{"compound": "amorphous indium gallium zinc oxide with an atomic ratio of In:Ga:Zn = 4:2:3", "system": "In atom (bonded to 6 O; 3.97 Å from the defect) at an O vacancy holding one H (charge -1; as H on metal; the missing O was bonded to 3 In and 1 Zn; nearest metals In at 2.0 Å, In at 2.0 Å, Zn at 2.3 Å, In at 2.7 Å and Zn at 3.2 Å)", "method": "HSE06 on r²SCAN geometries", "remark": "such values missed their lab check, which had only other elements; a learned potential made the glass; it may ionize in a larger cell; metals trap two of the electrons, and in HSE06 such forms are almost never as stable as charge +1", "nuclear quadrupole interaction constant C_Q(¹¹⁵In) [MHz]": -185}